reaction Ru(cod)(CO)3* → Ru(cod)(CO)2* + CO* on Ru(0001) precovered with 7.5 NH per nm², 1.59 nm² cell, cod: 1,5-cyclooctadiene by optB88-vdW//rev-vdW-DF2 (remark: the same calculation in rev-vdW-DF2 missed its lab check on clean surfaces' barriers; the layer has a lower arrangement that the search missed; the clean surface's value is doubtful) → transition-state destabilisation relative to the clean surface, both energies referenced to the gas (positive = less stable) 1.05 eV
reaction Ni(iPr-dad)2* → Ni(iPr-dad)* + iPr-dad* on Ni/Si-terminated NiSi(111) precovered with 0.6 iPr-dad per nm², 1.54 nm² cell, iPr-dad: 1,4-diisopropyl-1,4-diazabutadiene by rev-vdW-DF2 (remark: this method missed its lab check on clean surfaces' barriers; the layer rearranges into a higher form than its reference, and a lower one may exist; the clean surface's value is doubtful; DFT didn't follow the whole path; it binds differently on the clean surface) → transition-state destabilisation relative to the clean surface, both energies referenced to the gas (positive = less stable) 0.91 eV